Computed values

| Formula | Symmetry | Case | Method | Result |
|---|---|---|---|---|
| wurtzite cadmium monosulfide | P6_3mc | -2.4% uniaxial strain along [11-20] | PBEsol | ΔE vs. the undeformed cell 2.435 meV atom⁻¹; uniaxial stress σ (positive in tension) -1.204 GPa |
| SrSnO3 (strontium tin oxide) | Imma | +1.5% biaxial strain in the (001) plane | rigid-ion Morse (force field) | ΔE vs. the undeformed cell 5.247 meV atom⁻¹; half-trace of the in-plane stress tensor (compression negative) 4.100 GPa |